Simulation summary

Crystal & System & Theory & Strongest force attracting the MoS species back towards the surface [eV/Å] & Outward z-displacement of MoS at the point of maximum force [Å] & Ejection angle from the surface normal as the MoS clears the surface [degrees] & in-plane COM kinetic energy of the outgoing MoS as it escapes the surface [eV] & Internal kinetic energy of MoS at the moment of escape [eV] & Kinetic energy E_k of the slab as the MoS comes free of the surface [eV] \\
\hline
(110) surface of molybdenum, initially bare, with 7.2 sulfur atoms added per square nanometer & recoil ejection of MoS from the surface, collective kick of the MoS unit (shared ligands in) along the surface normal, outward, 10 Mo–Mo, 1 Mo–S and 3 S–Mo bonds to the surface, Mo at −1.72 Å relative to the highest atom, 0.84 nm² cell, 0 K, one 11.58 eV trajectory & r2SCAN molecular dynamics & 5.13 & 0.560 & 18 & 0.09 & 0.04 & 0.76 \\